Task: estimate the r2SCAN meta-GGA result for tetragonal Ti3Cu2 intermetallic (space group #139).
Answer: length of lattice vector a 3.078 angstrom, length of lattice vector c 15.55 angstrom, calculated density 6.100 g cm⁻³, nearest-neighbor distance averaged over all atoms 2.622 angstrom and shortest interatomic distance 2.528 angstrom